First-principles data

MnTiO<sub>3</sub> (R3c), start: HSE06 by G0W0@HSE06 → G₀W₀(HSE06) fundamental gap 3.93 eV, minimum spin-conserving direct band gap (HSE06+G0W0) 3.94 eV, CBM spin splitting ΔE<sub>CBM</sub> (G₀W₀/HSE06) 0.00 eV, valence band edge spin splitting (HSE06+G0W0) 0.00 eV
TiPt8 (I4/mmm) by a learned potential, on slabs that it relaxed and DFT didn't → Wulff-averaged surface energy from slabs optimized by a machine learning interatomic potential without DFT relaxation 2.46 J m-2, area fraction of the dominant facet family in the Wulff shape (MLIP-relaxed slabs, no DFT relaxation) 55.1 %, flatness of the Wulff polyhedron based on surface slabs relaxed only with a machine-learned force field 1, Wulff shape elongation (MLIP-relaxed slabs, no DFT relaxation) 1.08, Wulff particle sphericity Ψ (surface slabs relaxed by a machine-learning force field, not DFT) 0.94